anatase (TiO$_2$), vanadium atom occupying a Ti lattice site, charge -1, spin 1, about C2v symmetry, nucleus: Ti with 6 O at 1.93 to 2.01 Å, 3.0 Å from the atom with the most spin, mean of 2 alike / HSE06 (remark: not checked against measurements) / quadrupole coupling constant eQV_zz/h for titanium-47 1.36 MHz
HfO2 (Pca21), Ti on Hf's site next to Zr on Hf's site, charge -2, spin 1, about C1 symmetry, nucleus: Ti with 7 O at 2.15 to 2.40 Å, part of the defect and with the most spin / DD-PBE0 on HSE06 geometries (remark: not checked against measurements; the electron may be partly the host's own) / quadrupole coupling constant eQV_zz/h for titanium-47 -25.6 MHz